Calculated properties

At the DFT-r2SCAN level, Ho4Ga2AlSi2 (space group C2/m) shows a volume of 21.4 Å³ per atom.
At the r2SCAN+rVV10 level, γ-indium(II) selenide (space group R3m) (gap: G0W0, wavelength: 589, thickness: 500) shows a calculated Kane energy of the transition across the least direct gap of 3.09 eV.
At the DFT-r2SCAN level, Co₁₄IrLa₃ (space group P-62m) shows a net moment of 1.27 μB per atom.
At the DFT-r2SCAN level, SeTaZr₂ (space group P4/nmm) shows a net moment of 0.00 μB per atom.
At the DFT-r2SCAN level, the BeC₂CaO₆(001) surface (space group C222₁) shows a surface energy of 0.61 J/m².
At the DFT-r2SCAN level, Co8Ni3Pt5 (space group P4/mmm) shows a net moment of 1.26 μB per atom.
At the DFT-r2SCAN level, the GeHfMn(20-21) surface (space group P-62m) shows a surface energy of 1.91 J/m².
According to Boltzmann equation in r2SCAN+rVV10, In₂Se₅Tl₄ (space group P2₁/c) (temperature: 300) has a mean width of the phonons, as a share of their frequency, at 300 K by the Boltzmann equation in r2SCAN of 8.34 %.